Computed values

formula	symmetry	system	method	remark	result
BFeSr	No. 129	substitutional Na impurity at the Sr site (Na$_{\mathrm{Sr}}$), 1 out of 8	HISS	-	electronic density of states near the Fermi level (within about 0.4 eV) 0.326 states/eV per atom; spin polarization around the Fermi energy 30.42 %; cell spin magnetic moment 17.51 μ_B; largest local spin magnetic moment μ$_{spin}$ 2.609 μ_B
AgMgPdZr	No. 216	-	MS-PBEl	-	electronic density of states near the Fermi level (within about 0.4 eV) 0.643 states/eV per atom
NbS2	P-6m2	-	GFN1-xTB (tight binding)	doubtful: it relaxed to a cell whose proportions differ from the given one's by over 8%	electronic density of states near the Fermi level (within about 0.4 eV) 1.010 states/eV per atom
MnPSe$_{4}$	No. 12	substitutional As impurity at the Se site (As$_{\mathrm{Se}}$) (next to 1 Mn and 2 P), 1 out of 24	LDA	-	electronic density of states near the Fermi level (within about 0.4 eV) 0.363 states/eV per atom; spin polarization around the Fermi energy -2.44 %; cell spin magnetic moment 13.77 μ_B; largest local spin magnetic moment μ$_{spin}$ 3.127 μ_B
D019 Ir$_{3}$W	-	-	r²SCAN+rVV10	-	electronic density of states near the Fermi level (within about 0.4 eV) 0.526 states/eV per atom
MnCoAl	P4/nmm	-	PBEsol	-	electronic density of states near the Fermi level (within about 0.4 eV) 0.884 states/eV per atom; spin polarization around the Fermi energy -30.84 %; Voigt–Reuss–Hill shear modulus 122.4 GPa; Hill-averaged Young's modulus 306.5 GPa; elastic modulus C$_{11}$ 342.7 GPa; elastic modulus C$_{12}$ 120.9 GPa
GaInRh$_{2}$Zr$_{2}$	No. 38	-	LAK	-	electronic density of states near the Fermi level (within about 0.4 eV) 0.635 states/eV per atom
NTi$_{3}$Zn	No. 194	substitutional As impurity at the N site (As$_{\mathrm{N}}$), 1 out of 6	HSE06	-	electronic density of states near the Fermi level (within about 0.4 eV) 0.321 states/eV per atom
B$_{23}$CMg$_{12}$	No. 5	middle pair	PBEsol	-	electronic density of states near the Fermi level (within about 0.4 eV) 0.214 states/eV per atom
CSb$_{2}$Y$_{4}$	No. 69	-	PBEsol	-	electronic density of states near the Fermi level (within about 0.4 eV) 0.699 states/eV per atom
O$_{4}$WY	No. 15	neutral interstitial H (H$_{\mathrm{i}}$), supercell size: 24 atoms	r2SCAN	-	electronic density of states near the Fermi level (within about 0.4 eV) 0.286 states/eV per atom
ordered Ti$_{2}$Ge$_{0.5}$Si$_{0.5}$	No. 124	-	r2SCAN	-	electronic density of states near the Fermi level (within about 0.4 eV) 0.556 states/eV per atom
YPd6Cu6	C2/m	neutral B interstitial, 26-atom cell	PBEsol	-	electronic density of states near the Fermi level (within about 0.4 eV) 0.350 states/eV per atom
Pt$_{3}$Ti$_{4}$	No. 148	-	optB88-vdW	-	electronic density of states near the Fermi level (within about 0.4 eV) 1.071 states/eV per atom
TiMo3S2Te6	P3m1	-	r²SCAN+rVV10	-	electronic density of states near the Fermi level (within about 0.4 eV) 0.265 states/eV per atom
AuHf	No. 129	neutral interstitial O (O$_{\mathrm{i}}$), supercell size: 32 atoms	HSE06	-	electronic density of states near the Fermi level (within about 0.4 eV) 0.350 states/eV per atom
Co$_{2}$MnTi$_{8}$W	No. 12	-	PBEsol	-	electronic density of states near the Fermi level (within about 0.4 eV) 1.299 states/eV per atom
Sr2MgGa3Sn4	P-4m2	-	HSE06	-	electronic density of states near the Fermi level (within about 0.4 eV) 0.288 states/eV per atom
CHf$_{2}$N$_{5}$Zr$_{4}$	No. 47	substitutional As impurity at the N site (As$_{\mathrm{N}}$) (site 1 of 3), 1 out of 20	r²SCAN+D3(BJ)	-	electronic density of states near the Fermi level (within about 0.4 eV) 0.302 states/eV per atom
FeZn2Al6	P31m	-	r²SCAN+SOC	-	electronic density of states near the Fermi level (within about 0.4 eV) 0.379 states/eV per atom
N$_{3}$Sc$_{2}$Ti$_{2}$	No. 2	substitutional C impurity at the N site (C$_{\mathrm{N}}$) (next to 4 Sc and 2 Ti), 1 out of 15	r²SCAN+D3(BJ)-ATM	-	electronic density of states near the Fermi level (within about 0.4 eV) 0.399 states/eV per atom
AgAs$_{2}$LiRa	No. 119	neutral Ra vacancy (V$_{\mathrm{Ra}}$), supercell size: 25 atoms	r2SCAN	-	electronic density of states near the Fermi level (within about 0.4 eV) 0.244 states/eV per atom
Ca2IrSn8	P4/mmm	neutral Sn vacancy (site 1 of 3), 33-atom cell	PBEsol	-	electronic density of states near the Fermi level (within about 0.4 eV) 0.429 states/eV per atom
Nb$_{3}$Si$_{2}$	No. 127	substitutional Ir impurity at the Nb site (Ir$_{\mathrm{Nb}}$) (6-fold site), with 8.33% iridium	r2SCAN	doubtful: the average over energy may be far from the value at the Fermi level itself, and can even change the other way	electronic density of states near the Fermi level (within about 0.4 eV) 0.544 states/eV per atom